DFT results

Formula; Space group; System; Method; Substitutional energy [eV]
silicon(IV) oxide (SiO2); P6_322; Li_Si, sublattice concentration 1/12; DFT-PBEsol; 10.8
ordered Zr0.5Ti0.5Se2; P2/m; Bi_Ti, sublattice concentration 1/4; rVV10; 2.8